Simulation summary

monoclinic ordered In0.75Ga0.25Se (P21/m), atomically thin sheet, 2L by PBE+D3(BJ) -> mean distance to the closest neighbouring atom 2.588 Å, distance between the outermost atomic planes 13.66 Å, avg. interlayer spacing 8.345 Å
trigonal Mo3ReS7Te (P3m1) by rVV10 -> density of electronic states g(E) within roughly 0.4 eV on either side of the Fermi level 0.192 states/eV per atom